We ran GGA-PBEsol on calcium replacing silver in AgTaS3 (Pnma) (Ca doping level: 12.5%) (remark: doubtful) and found that its net spin magnetization integrated over the cell is 0.284 μB and its maximum atom-resolved spin moment is 0.059 μB.